Computed values

Crystal & Space group & Functional & Remark & Highest zone-center phonon [cm-1] \\
\hline
rhombohedral Ti$_{2}$TaMo$_{2}$ & No. 166 & EAM (force field) & without LO-TO splitting & 279 \\
trigonal Ta$_{2}$Nb & No. 164 & PBEsol & without LO-TO splitting & 171 \\
monoclinic BaSr$_{4}$Ca$_{8}$ & No. 12 & r²SCAN & without LO-TO splitting & 140 \\
trigonal ZrTiAs$_{2}$ & No. 164 & PBEsol & without LO-TO splitting & 300 \\
Co2PdNi & P-6m2 & EAM (force field) & without LO-TO splitting & 298 \\
trigonal Ti$_{10}$Sn$_{7}$ & No. 162 & PET-OMAD-S (machine-learned potential) & without LO-TO splitting & 297 \\
orthorhombic Sn$_{2}$OFBr & No. 67 & PBEsol & without LO-TO splitting & 417 \\
monoclinic PtAuAg$_{2}$ & No. 12 & PET-MAD-S 1.6 (machine-learned potential) & without LO-TO splitting & 174 \\
rhombohedral BaCu$_{2}$In & No. 166 & PET-OMat-S (machine-learned potential) & without LO-TO splitting & 178 \\
cubic LaAgInGa & No. 216 & PBEsol & without LO-TO splitting & 148 \\
orthorhombic LaRu$_{2}$GeN & No. 63 & PET-MAD-S 1.6 (machine-learned potential) & without LO-TO splitting & 737 \\
monoclinic PbCdOCl$_{2}$ & No. 14 & PBEsol & without LO-TO splitting & 496 \\
SrAg2InGa & Imm2 & PBEsol & without LO-TO splitting & 193 \\
tetragonal Cs$_{2}$TeI$_{4}$ & No. 139 & SevenNet-l3i5 (machine-learned potential) & without LO-TO splitting & 114 \\
rhombohedral YScPd$_{4}$Sn$_{2}$ & No. 166 & PBEsol & without LO-TO splitting & 239 \\
triclinic BaCuO$_{4}$ & No. 2 & WC & without LO-TO splitting & 1181 \\
Ba3Sr3Ca & P63/m & PBEsol & without LO-TO splitting & 108 \\
monoclinic Cs$_{2}$OsO$_{2}$F$_{4}$ & No. 12 & PBEsol & without LO-TO splitting & 927 \\
orthorhombic SrMgGe$_{3}$ & No. 63 & PBEsol & without LO-TO splitting & 253 \\
Au4In & I4/m & PET-OMat-S (machine-learned potential) & without LO-TO splitting & 120 \\
rhombohedral IrRh$_{4}$ & No. 166 & PBEsol & without LO-TO splitting & 243 \\
rhombohedral HfZr$_{2}$NbN$_{4}$ & No. 160 & MACE-MPA-0 (machine-learned potential) & without LO-TO splitting & 483 \\
trigonal In$_{2}$Ga$_{4}$As$_{3}$Sb$_{3}$ & No. 157 & PET-OMat-S+D3(BJ) (machine-learned potential) & without LO-TO splitting & 241 \\
orthorhombic BeHgS$_{2}$ & No. 31 & PBEsol & without LO-TO splitting & 561 \\